Simulation summary

compound & system & functional & remark & stacking fault energy [J/m²] \\
\hline
the stacking fault on (0 0 1) with displacement vector 1/4[1 1 0] in C54 TiSi2 & with a the shortest axis and c the longest & r²SCAN & not checked against measurements & 0.187 \\
extrinsic stacking fault on (1 1 1) with displacement vector 1/6[1 1 -2] on each of two planes in fcc Al & - & RPBE & not checked against measurements & 0.109 \\